First-principles data

At the harmonic phonons in HSE06 (as a correction to r2SCAN's) level, lithium metatitanate (C2/m) (element: Ti) shows a 1D u_rms (Ti, 0 K, HSE06) of 0.0426 angstrom and a 1D u_rms (Ti, 298 K, HSE06) of 0.08 angstrom.